Calculated properties

We ran GGA-PBE on TiGeSi$_{2}$N$_{4}$O$_{2}$ (space group P1) (+2% [010] uniaxial strain) and found that its calculated E$_{g}$ is 2.55 eV.
When CCTO (CaCu$_{3}$Ti$_{4}$O$_{12}$) is calculated with DFT-LDA, the calculated E$_{g}$ is 0.00 eV. Experiment gives it a band gap of 1.27 eV (indirect).